In-Ga-Zn oxide (amorphous, 2:1:1 metal atomic ratio), O atom (of those within 4 Å) whose 1s level changes most at an O vacancy holding one H (charge -1; with two electrons trapped on metals) | LAK ΔSCF on r2SCAN geometries (remark: not checked against measurements; a learned potential made the glass; without the cell's charged background, about 0.2 eV higher per unit of positive charge; most sites may ionize in a larger cell; some sites aren't minima in HSE06; some sites include a lasting rearrangement of the glass; most sites are probably less stable than at charge +1) | O 1s core-level binding energy shift relative to the O average in the defect-free film, averaged over the 3 sites bonded to 3 In and 1 Zn -0.37 eV | O 1s BE shift vs. the defect-free film's O mean (average of the 5 sites with 1 In, 1 Ga, and 1 Zn nearest neighbors) -0.34 eV
monoclinic HfO2 in P21/c, Ba on Hf's site next to interstitial F, charge -1, on the O site with 3 Hf at 2.04 to 2.14 Å, atom: O with 1 O at 1.49 Å, 3 Hf at 2.11 to 2.84 Å and 1 Ba at 2.70 Å, part of the defect | r2SCAN ΔSCF (remark: such values missed their lab check) | ΔE_B(O 1s) relative to the perfect-crystal O site average 1.82 eV | initial-state term of ΔE_B(O 1s) (reference: mean over O sites in the perfect lattice) 1.78 eV | core-hole screening component of the O 1s XPS chemical shift with respect to the mean over oxygen sites in the defect-free crystal 0.04 eV
α-cristobalite SiO2(101) with 4.9 single silanols per nm², O atom (in C12H29O4Zr; bonded to H, C and Zr; donating an H bond to O) of reacted Zr(OiPr)4 (turned into C12H29O4Zr (with H from the slab, on O)), coverage 0.61 per nm² | HSE06 ΔSCF on r2SCAN+rVV10 geometries (remark: not checked against measurements; other products may be lower) | core-level O 1s binding-energy shift (relative to O bonded to C and Zr in gaseous Zr(OiPr)4) 2.10 eV
bare Mo(110) slab, O atom (bonded to C and Hf) of intact adsorbed Hf(OiPr)4, adsorbed at an areal density of 0.65/nm² | PBEsol ΔSCF on r2SCAN+rVV10 geometries (remark: not checked against measurements; a charge-transfer final state, so the main line may lie higher) | core-level O 1s binding-energy shift (relative to O bonded to C and Hf in gaseous Hf(OiPr)4, after adding the adsorbate-free surface's work function) -0.31 eV
hydroxyl-terminated hexagonal La2O3(0001) with a surface OH density of 10.0 nm⁻², surface O atom (bonded to 3 La, and to Al of the adsorbate; 0.3 Å below the adsorbate-free surface's top heavy atom; one of 2 alike) beside the adsorbed product of the step O-H* + O-AlMe(OiPr)* → (O)2Al(OiPr)* + CH4 (earlier: AlMe2(OiPr) monomer binds at O-H and loses Me as CH4), adsorbed at an areal density of 0.83/nm² | PBEsol ΔSCF on r2SCAN+rVV10 geometries (remark: its lab check passed, but had no case like this; one of several forms of this termination; the surface is metastable, as it has a lower form; the substrate's O line converged slowly; the product may have lower forms; a little less sure, as it converged slowly) | O 1s chemical shift referenced to the substrate's own O 1s line 0.54 eV
bare Al(111), O atom (in CO; bonded to C) of the adsorbed product of the step Ni(CO)4 → Ni(CO)3* + CO*, coverage 0.91 per nm² | RPBE ΔSCF on r2SCAN+rVV10 geometries (remark: not checked against measurements; the product may have lower forms) | O 1s binding energy shift relative to O bonded to C in gas-phase Ni(CO)4 (work function of the adsorbate-free surface added) -3.66 eV
amorphous Al2O3/amorphous InGaZnO4 heterostructure, O atom (bonded to 3 In at 2.06 to 2.19 Å and 1 Zn at 2.13 Å; 3.3 Å from the defect's centre; 5.1 Å into the amorphous InGaZnO4 from the interface) at an O vacancy with added N (charge -1; 2.5 Å into the amorphous InGaZnO4 from the interface) in a stack | r2SCAN ΔSCF on HSE06 geometries (remark: atoms' shifts narrowly missed their lab check; one small model of the interface; includes a wider rearrangement of the stack) | core-level shift (CLS) of O 1s from its mean binding energy inside the pristine (defect-free) amorphous InGaZnO4 -0.18 eV
Si(001)/SiO2/HfO2 stack, O atom (bonded to 2 Si at 1.61 to 1.65 Å with an angle of 148°; 2.2 Å from the defect's centre; 1.1 Å into the amorphous SiO2 from the Si/SiO2 interface at the channel's upper face) at an O vacancy (charge 0; 0.1 Å into the amorphous SiO2 from the Si/SiO2 interface at the channel's upper face) in a stack | HSE06 ΔSCF (remark: atoms' shifts narrowly missed their lab check; one small model of the interface) | O 1s core-level shift relative to the same atom in the defect-free structure -0.07 eV
amorphous HfO2/amorphous In3GaZn2O8 heterostructure, O atom (bonded to 1 H at 0.96 Å and 2 Hf at 2.15 to 2.25 Å; bonded to the added H; 1.0 Å into the amorphous HfO2 from the interface) at an O vacancy with added NH (charge +6; 0.7 Å into the amorphous In3GaZn2O8 from the interface) in a stack | PBEsol ΔSCF on HSE06 geometries (remark: atoms' shifts narrowly missed their lab check; one small model of the interface; includes a wider rearrangement of the stack; atoms move off their sites; the passivant doesn't stay bonded at the defect; a lower structure may be missing) | O 1s core-level shift relative to the same atom in the defect-free structure 2.69 eV | initial-state component of the O 1s CLS vs. the same atom in the defect-free cell 1.97 eV | final-state contribution to the O 1s core-level shift relative to the same atom without the defect 0.72 eV
hydroxylated m-ZrO2(001) at a bridging OH coverage of 7.5 nm⁻², O atom (in C5H7O2; bonded to C; accepting 2 H bonds from O) of reacted acetylacetone (enol) (split into C5H7O2 (on Zr) and H (on O)), adsorbed at an areal density of 0.93/nm² | PBEsol ΔSCF on r2SCAN+rVV10 geometries (remark: not checked against measurements; other products may be lower) | O 1s binding energy shift relative to O bonded to C in gas-phase acetylacetone -1.19 eV
Si(100)-(2×1), with one NH2 and one H on each dimer, and every NH2 on the same side of the row, O atom (in C5H2F6O2; bonded to C, and to Si of the surface; accepting an H bond from O) of reacted hexafluoroacetylacetone (enol) (inserted into a surface Si-Si bond), coverage 0.85 per nm² | HSE06 ΔSCF on r2SCAN+rVV10 geometries (remark: not checked against measurements; other products may be lower) | shift in O 1s binding energy from O bonded to C in gaseous Hhfac -2.53 eV
metal–insulator–metal stack of o-Hf0.5Zr0.5O2 and two W(001) contacts, enriched in oxygen by 6.0 atoms per nm², O atom (bonded to 2 W at 1.99 to 2.11 Å and 1 Hf at 2.04 Å; 2.9 Å from the defect's centre; 1.3 Å outside the electrode's outer plane that the polarization points away from) at N on O's site (1.3 Å outside the electrode's outer plane that the polarization points away from) in a stack | LAK ΔSCF on r2SCAN geometries (remark: atoms' shifts narrowly missed their lab check; one small model of the interface; the stack has a lower, rebuilt form; the shift's zero is unsure by a few tenths of an eV) | O 1s CLS referenced to the mean line 3 to 5.5 Å from the electrode in the orthorhombic Hf0.5Zr0.5O2 without the defect -0.66 eV
wurtzite beryllium oxide, B–vacancy complex (B_Be–v_O), charge +1, atom: O with 1 B at 1.53 Å and 3 Be at 1.71 to 1.74 Å, 1.5 Å from the defect | r2SCAN ΔSCF (remark: such values missed their lab check) | O 1s core-level shift (CLS) referenced to the ideal bulk crystal 1.21 eV | initial-state O 1s binding-energy shift with respect to the pristine crystal 1.56 eV | screening contribution to the O 1s binding-energy shift with respect to the pristine crystal -0.35 eV
bare zinc-blende ZnS(110), O atom (bonded to C, and to Zn of the surface) of intact adsorbed acetic acid, adsorbed at an areal density of 0.82/nm² | PBEsol ΔSCF on r2SCAN+rVV10 geometries (remark: not checked against measurements) | O 1s binding energy shift relative to O bonded to C in gas-phase AcOH -0.20 eV
amorphous In-Zn oxide (In:Zn = 5:1), O atom (of those within 4 Å) whose 1s level changes most at an O vacancy holding one H (charge -1; with two electrons trapped on metals) | r2SCAN ΔSCF (remark: not checked against measurements; a learned potential made the glass; without the cell's charged background, about 0.2 eV higher per unit of positive charge; most sites may ionize in a larger cell; some sites aren't minima in HSE06; most sites are probably less stable than at charge +1) | mean shift in O 1s core-electron binding energy (ΔCEBE) across 13 sites, measured from the oxygen average in the defect-free film -0.34 eV | O 1s binding energy minus its mean over O atoms in the defect-free film, lowest of 13 sites -0.93 eV | highest O 1s core-level shift among 13 sites, relative to the mean O 1s binding energy of the defect-free film 0.11 eV | O 1s ⟨ΔE_b⟩ over the 4 sites with bonds to 3 In (zero at the mean O binding energy of the film without defects) -0.48 eV | O 1s ⟨ΔE_b⟩ over the 7 sites with bonds to 4 In (zero at the mean O binding energy of the film without defects) -0.18 eV
SiO2/Si(111), O atom (bonded to 2 Si at 1.60 Å with an angle of 134°; 3.0 Å from the defect's centre; 5.2 Å into the amorphous SiO2 from the other interface) at interstitial H (charge -1; 6.0 Å into the amorphous SiO2 from the interface) in a stack | PBEsol ΔSCF on HSE06 geometries (remark: atoms' shifts narrowly missed their lab check; one small model of the interface) | core-level shift (CLS) of O 1s from its mean binding energy inside the pristine (defect-free) amorphous SiO2 -0.79 eV | O 1s binding energy shift due to initial-state effects, relative to the line averaged over the interior of the amorphous SiO2 before the defect is introduced -0.76 eV | total minus initial-state O 1s BE shift, both measured from the mean line inside the amorphous SiO2 with the defect absent -0.03 eV
bare Ir(111), O atom (bonded to C; one of 3 alike) of intact adsorbed Co(CO)3(NO), coverage 0.98 per nm² | RPBE ΔSCF on r2SCAN+rVV10 geometries (remark: not checked against measurements; at best metastable, as a reacted form is lower) | O 1s binding energy shift relative to O bonded to C in gas-phase Co(CO)3(NO) (work function of the adsorbate-free surface added) -3.24 eV
amorphous gallium-zinc oxide (1:5 Ga:Zn), O atom (of a hydroxyl; neighbours Zn at 2.01 Å (which has 4 O), Zn at 2.04 Å (4 O), Zn at 2.24 Å (5 O); H at 0.987 Å; 0.99 Å from the defect) at interstitial H (charge -1; as a hydroxyl; nearest metals Zn at 2.3 Å, Zn at 2.3 Å, Ga at 2.4 Å, Zn at 2.4 Å and Zn at 2.6 Å) | HSE06 ΔSCF on r2SCAN geometries (remark: a learned potential made the glass; it may ionize in a larger cell; metals trap two of the electrons, and in HSE06 such forms are almost never as stable as charge +1; without the cell's charged background, about 0.2 eV higher per unit of positive charge) | core-electron binding energy shift ΔCEBE of O 1s from the O mean in the defect-free film 0.92 eV
amorphous HfO2/amorphous Al2O3 heterostructure, O atom (bonded to 3 Hf at 2.05 to 2.14 Å; 5.1 Å from the defect's centre; 5.8 Å into the amorphous HfO2 from the other interface) at an O vacancy (charge 0; 5.1 Å into the amorphous HfO2 from the interface) in a stack | HSE06 ΔSCF (remark: atoms' shifts narrowly missed their lab check; one small model of the interface) | core-level shift (CLS) of O 1s from its mean binding energy inside the pristine (defect-free) amorphous HfO2 -0.40 eV
amorphous Al2O3/amorphous In3GaZn2O8 heterostructure, O atom (bonded to 2 Al at 1.82 to 1.91 Å, 1 In at 2.16 Å and 1 Zn at 2.18 Å; 2.5 Å from the defect's centre; 0.6 Å into the amorphous Al2O3 from the interface) at an O vacancy (charge +2; 0.4 Å into the amorphous Al2O3 from the interface) in a stack | PBEsol ΔSCF on HSE06 geometries (remark: atoms' shifts narrowly missed their lab check; one small model of the interface; includes a wider rearrangement of the stack) | core-level shift (CLS) of O 1s from its mean binding energy inside the pristine (defect-free) amorphous Al2O3 0.40 eV | O 1s binding energy shift due to initial-state effects, relative to the line averaged over the interior of the amorphous Al2O3 before the defect is introduced 1.19 eV | total minus initial-state O 1s BE shift, both measured from the mean line inside the amorphous Al2O3 with the defect absent -0.79 eV
amorphous In-Ga-Zn oxide (In:Ga:Zn = 1:1:4), hydroxyl's O at interstitial H (charge -1; with two electrons trapped on metals) | LAK ΔSCF on r2SCAN geometries (remark: a learned potential made the glass; without the cell's charged background, about 0.2 eV higher per unit of positive charge; most sites may ionize in a larger cell; some sites aren't minima in HSE06; some sites include a lasting rearrangement of the glass; most sites are probably less stable than at charge +1) | mean shift in O 1s core-electron binding energy (ΔCEBE) across 26 sites, measured from the oxygen average in the defect-free film 1.16 eV | O 1s binding energy minus its mean over O atoms in the defect-free film, lowest of 26 sites 0.35 eV | highest O 1s core-level shift among 26 sites, relative to the mean O 1s binding energy of the defect-free film 2.43 eV | O 1s core-level binding energy shift relative to the O average in the defect-free film, averaged over the 5 sites bonded to 1 Ga and 2 Zn 1.46 eV | O 1s core-level binding energy shift relative to the O average in the defect-free film, averaged over the 3 sites bonded to 1 In and 1 Zn 0.76 eV | O 1s core-level binding energy shift relative to the O average in the defect-free film, averaged over the 4 sites bonded to 1 In and 2 Zn 0.81 eV
amorphous Ga-Zn oxide (Ga:Zn = 5:1), O atom (of a hydroxyl; neighbours Ga at 1.89 Å (which has 4 O), Ga at 1.89 Å (4 O); H at 0.973 Å; 0.97 Å from the defect) at interstitial H (charge +1; as a hydroxyl; nearest metals Ga at 2.4 Å, Ga at 2.4 Å, Ga at 2.8 Å, Ga at 3.0 Å and Ga at 3.1 Å) | r2SCAN ΔSCF (remark: a learned potential made the glass; without the cell's charged background, about 0.2 eV higher per unit of positive charge) | core-electron binding energy shift ΔCEBE of O 1s from the O mean in the defect-free film 1.99 eV
bare Cu(111) slab, O atom (bonded to C and Ti; one of 2 alike) of intact adsorbed Ti(OMe)4, adsorbed at an areal density of 1.14/nm² | RPBE ΔSCF on r2SCAN+rVV10 geometries (remark: not checked against measurements; the hole is probably overscreened in this small cell; a charge-transfer final state, so the main line may lie higher) | core-level O 1s binding-energy shift (relative to O bonded to C and Ti in gaseous Ti(OMe)4, after adding the adsorbate-free surface's work function) -0.50 eV
amorphous InGaZnO4, O atom (neighbours Ga at 2.02 Å (which has 5 O), In at 2.08 Å (5 O), In at 2.10 Å (5 O), Zn at 2.40 Å (5 O); 2.55 Å from the defect) at an O vacancy with one H 2.2 Å away (charge -1; as H on metal; the missing O was bonded to 1 In, 1 Ga and 1 Zn; the metals nearest to the vacant site are In at 1.6 Å, Ga at 1.7 Å, Zn at 2.5 Å, Zn at 2.7 Å and Ga at 3.7 Å) | r2SCAN ΔSCF (remark: not checked against measurements; a learned potential made the glass; metals trap two of the electrons, and in HSE06 such forms are almost never as stable as charge +1; without the cell's charged background, about 0.2 eV higher per unit of positive charge) | core-electron binding energy shift ΔCEBE of O 1s from the O mean in the defect-free film -0.50 eV